Simulation summary

1. amorphous In-Ga-Zn oxide (In:Ga:Zn = 1:4:1), Ga atom (bonded to 4 O; 3.86 Å from the defect) at interstitial H (charge -1; as H on metal; nearest metals Zn at 1.6 Å, Ga at 1.8 Å, Ga at 2.4 Å, Ga at 2.8 Å and Ga at 2.9 Å): DFT-r2SCAN (remark: such values missed their lab check; a learned potential made the glass; usually not the lowest form at this charge; includes a lasting rearrangement of the glass) ⁷¹Ga C_Q -30.5 MHz, electric field gradient asymmetry parameter 0.62
2. amorphous In-Ga oxide (In:Ga = 1:2), Ga atom (bonded to 5 O at 1.90 to 2.18 Å) (the lower in coupling of 2 such), defect-free, quenched sample 4: LAK on r2SCAN geometries (remark: such values missed their lab check; a learned potential made the glass) ⁷¹Ga C_Q -11.3 MHz
3. amorphous In-Ga oxide (In:Ga = 1:5), Ga atom (bonded to 4 O; 3.65 Å from the defect) at interstitial H (charge +1; as a hydroxyl; nearest metals Ga at 2.4 Å, Ga at 2.5 Å, Ga at 2.6 Å, Ga at 3.0 Å and Ga at 3.4 Å): LAK on r2SCAN geometries (remark: such values missed their lab check; a learned potential made the glass; the sign means little, as η is near 1) ⁷¹Ga C_Q -10.6 MHz
4. a-Ga-Zn-O (cation ratio Ga:Zn = 5:1), Ga atom (bonded to 4 O; 2.73 Å from the defect) at interstitial H (charge +1; as a hydroxyl; nearest metals Ga at 2.3 Å, Zn at 2.3 Å, Ga at 2.7 Å, Ga at 3.0 Å and Ga at 3.6 Å): LAK on r2SCAN geometries (remark: such values missed their lab check; a learned potential made the glass) ⁷¹Ga C_Q 10.6 MHz
5. amorphous Ga-Zn oxide (Ga:Zn = 2:1), Ga atom (neighbours O at 1.88, 1.92, 1.92 and 1.96 Å; H at 1.69 Å; nearest metal Zn at 2.80 Å; 1.69 Å from the defect) at interstitial H (charge -1; as H on metal; nearest metals Ga at 1.7 Å, Ga at 1.8 Å, Zn at 2.7 Å, Zn at 3.0 Å and Ga at 3.1 Å): HSE06 on r2SCAN geometries (remark: such values missed their lab check; a learned potential made the glass; usually not the lowest form at this charge) ⁷¹Ga C_Q 12.1 MHz, electric field gradient asymmetry parameter 0.79
6. a-Ga-Zn-O (cation ratio Ga:Zn = 1:1), Ga atom (bonded to 4 O; to 5 O without the defect; 3.05 Å from the defect) at an O vacancy holding one H (charge -1; as H on metal; the missing O was bonded to 1 Ga and 3 Zn; nearest metals Ga at 1.8 Å, Zn at 2.6 Å, Zn at 2.6 Å, Zn at 2.7 Å and Ga at 2.8 Å): HSE06 on r2SCAN geometries (remark: such values missed their lab check; a learned potential made the glass; metals trap two of the electrons; includes a lasting rearrangement of the glass) ⁷¹Ga C_Q 22.8 MHz